Simulation summary

* Ti2CN [No. 141], B bound to the Ti vacancy, B next to 1 N and 2 C: r2SCAN meta-GGA energy quantum of the softest of the three localised boron vibrations with the host held fixed 73 meV, B LVM energy (middle of 3 modes, fixed host) 87 meV, highest B vibrational frequency ħω in the rigid-lattice approximation 91 meV